DFT results

L12 Co3V, Mn incorporated on the vanadium sublattice, sublattice concentration 1/8 | DFT (PBEsol) | electronic density of states near the Fermi level (within about 0.4 eV): 1.083 states/eV per atom | spin polarization P close to the Fermi level: 11.29 % | M_tot per cell: 0.592 μ_B | maximum local spin moment: 1.482 μ_B
In2AlP3 (Cmc21), (110) surface, 11.9 Å film | mBEEF (remark: doubtful: it includes the strain energy of another functional's geometry) | specific surface energy: 0.63 J m-2
Co3Si (I4/mmm), (100) surface, 7.1 Å film | DFT (PBEsol) | specific surface energy: 2.83 J m-2
PtPd4Cu3 (Pmma), neutral Pt-on-Cu antisite (site 1 of 3), 32-atom cell, from the pure elements | r2SCAN meta-GGA | defect formation enthalpy ΔHf: 0.11 eV
NbRb2O3F(100) (I4mm), 6.0 Å slab | HSE06 hybrid DFT | calculated lowest direct bandgap: 3.206 eV
Fe3Al (Fm-3m), Ru substituting for Fe (next to 8 Fe), 1 in 24 | r²SCAN+rVV10 (remark: doubtful: it includes the strain energy of another functional's geometry) | substitutional energy: 0.25 eV
InNbO4 (Pnc2), neutral Nb interstitial, 24-atom cell, from the pure elements | SCAN (remark: doubtful: it includes the strain energy of another functional's geometry) | defect formation enthalpy ΔHf: 2.89 eV
Ti5Ge3 (P63/mcm), La incorporated on the Ti sublattice (15-fold site), sublattice concentration 1/20 | r2SCAN meta-GGA | electronic density of states near the Fermi level (within about 0.4 eV): 0.722 states/eV per atom
B4PN3 (Imm2) | M06-SX | electron effective mass m*: 0.41 mₑ
GePbC(11-20) (P-3m1), 5.8 Å slab | DFT-LDA (remark: doubtful: it includes the strain energy of another functional's geometry) | specific surface energy: 0.96 J m-2
HfOsP (P31m), neutral Os vacancy, 27-atom cell, from the pure elements | PET-OMAD-S (machine-learned potential) | defect formation enthalpy ΔHf: 0.96 eV
Ga2Zn2Cu7 (Imm2) | r2SCAN meta-GGA | volume: 12.8 Å^3/atom
AuCs3Ge4(100) (Pmmn), 7.1 Å slab | r2SCAN meta-GGA | EA: 1.27 eV
Co3Ru (P-6m2) | optPBE-vdW | magnetic moment: 0.97 μB per atom
CdK2SbH(010) (P21/m), 9.6 Å slab | HSEsol | calculated lowest direct bandgap: 1.953 eV
RhIrRuZr (Pmmm) | DFT (PBEsol) | electronic density of states near the Fermi level (within about 0.4 eV): 0.971 states/eV per atom | energy of mixing ΔE_mix (reference states: ZrRuIr2 and ZrRuRh2, both in space group P4/mmm): 0.259 meV per atom